Calculated properties

r2SCAN run on TlAs (110) surface (F4̄3m, No. 216) finished: surface formation energy = 0.38 J/m²